Computed values

With PBEsol, we obtain for MgTi2O4 in Fd-3m (+2% biaxial strain in the (110) plane) a N(E) within ~0.4 eV of EF of 0.597 states/eV per atom, an E_strained − E_unstrained of 6.939 meV per atom and an avg. in-plane stress (+ = tension) of 5.185 GPa.

With PBEsol, we obtain for MgCd4Se3S2 in C2 a harmonic average of the effective mass of holes over crystal directions of 0.288 mₑ, a polycrystalline shear modulus in the Voigt-Reuss-Hill approximation of 16.14 GPa, an E_VRH of 44.07 GPa, a highest Γ-point phonon frequency of the simulation cell of 333.7 cm⁻¹, an enthalpy of mixing ΔH_mix from the I-4 end members MgCd4S5 and MgCd4Se5 of 0.567 meV per atom and a Poisson's ratio from the Hill-averaged bulk and shear moduli of 0.365.

Calculations on GeSi11 in P3m1, trigonal with r2SCAN yield an E_form of 0.0 eV per atom.

With PBE0, we obtain for RbKZn2As2 in P-3m1, trigonal a calculated VBM–CBM gap of 1.8 eV.